Simulation summary

Co4 Cu1 Ni1 (space group F$\bar{4}$3m) (on the lattice of TiNiCo4) was studied in r²SCAN, where its average nearest-neighbour interatomic distance equals 2.451 Å and its mean distance d$_{avg}$ of the 16 nearest atoms from the Cu site equals 2.752 Å. Ca1 Cl2 Hg1 (space group R$\bar{3}$m) (+2.25% shear strain between [0001] and [11-20]) was studied in r²SCAN, where its average nearest-neighbour interatomic distance equals 3.032 Å, its d$_{min}$(Cl–first shell) equals 2.738 Å and its largest Cl–ligand distance in the first coordination shell equals 2.740 Å. Within r2SCAN+D3(BJ), S4 Se2 Sn2 Zr1 (space group P3m1) (+3% uniaxial strain along [11-20], other dimensions held) is found to have an average nearest-neighbour interatomic distance of 2.592 Å, a d$_{min}$(Se–first shell) of 2.670 Å and a largest Se–ligand distance in the first coordination shell of 2.712 Å. Within r²SCAN, Al4 As4 S1 Zn1 (space group R3m) (on the lattice of ZnGa4As4S) is found to have an average nearest-neighbour interatomic distance of 2.400 Å and a mean distance d$_{avg}$ of the 4 nearest atoms from the Al site of 2.434 Å.